[PBEsol on HSE06 geometries] baddeleyite (ZrO2), Nb–vacancy complex (Nb_Zr–V_O), charge +2, spin 1/2, on the O site with 3 Zr at a mean 2.09 Å, about C1 symmetry, nucleus: Zr with 6 O at 2.04 to 2.24 Å, 3.57 Å from the atom with the most spin (remark: hardly checked against measurements for such a metal; the isotropic part is numerically unsure by about 3 MHz; the isotropic part lacks core polarization): ⁹¹Zr isotropic hyperfine coupling constant = 4.21 MHz
[DD-PBE0 on HSE06 geometries] HfZrO4 (space group Pc), Ga on Hf's site next to W on Hf's site, polar orthorhombic phase, Hf and Zr in alternate (001) planes, charge 0, spin 1/2, about C1 symmetry, nucleus: Zr with 7 O at 2.06 to 2.27 Å, 3.39 Å from the atom with the most spin (remark: hardly checked against measurements for such a metal; the isotropic part is numerically unsure by about 3 MHz; the isotropic part lacks core polarization): ⁹¹Zr isotropic hyperfine coupling constant = -8.81 MHz